| Compound | Space group | Method | Result |
|---|---|---|---|
| tetragonal Nb5V2 | I4/mmm | r2SCAN | NN V–V separation 2.74 Å; nearest-neighbour Nb–V distance 2.77 Å; NN Nb–Nb separation 2.84 Å |
| monoclinic CsK2VF6 | P21/c | r2SCAN+U | nearest-neighbour V–F distance 1.94 Å; nearest-neighbour K–F distance 2.61 Å; nearest-neighbour Cs–F distance 2.79 Å |
| orthorhombic La3NiCu3 | Imm2 | r2SCAN | nearest-neighbour Ni–Cu distance 2.42 Å; NN Cu–Cu separation 2.57 Å; nearest-neighbour La–Ni distance 2.79 Å; nearest-neighbour La–Cu distance 2.97 Å |
| tetragonal Mg2AgSn | P4/mmm | r2SCAN | nearest-neighbour Mg–Ag distance 3.05 Å; nearest-neighbour Mg–Sn distance 3.05 Å |
| orthorhombic HfZr2RhAu2Al3 | Amm2 | r2SCAN | nearest-neighbour Au–Al distance 2.61 Å; nearest-neighbour Rh–Al distance 2.61 Å; nearest-neighbour Hf–Rh distance 2.72 Å; nearest-neighbour Zr–Rh distance 2.77 Å |
| monoclinic MnAlW2O8 | Pc | r2SCAN+U | nearest-neighbour W–O distance 1.81 Å; nearest-neighbour Al–O distance 1.83 Å; nearest-neighbour Mn–O distance 2.03 Å |
| orthorhombic Au3Ge | Pmm2 | r2SCAN | nearest-neighbour Au–Ge distance 2.89 Å; NN Au–Au separation 2.91 Å |
| TlCaHfF7 | Cmcm | r2SCAN | nearest-neighbour Hf–F distance 2.01 Å; nearest-neighbour Ca–F distance 2.25 Å; nearest-neighbour Tl–F distance 2.96 Å |